DFT results

According to HSE06 on r2SCAN geometries, a Zn atom (bonded to 4 O; 3.38 Å from the defect) at an O vacancy holding one H (charge -1; as H on metal; the missing O was bonded to 1 In and 2 Ga; nearest metals Ga at 1.6 Å, In at 2.3 Å, Ga at 2.6 Å, Zn at 3.5 Å and Ga at 3.5 Å) in low-density amorphous InGaZnO4 (5.53 g/cm³) (remark: such values missed their lab check; a learned potential made the glass; metals trap two of the electrons, and in HSE06 such forms are almost never as stable as charge +1; includes a lasting rearrangement of the glass) has a ⁶⁷Zn quadrupolar coupling constant C_Q of -16.5 MHz.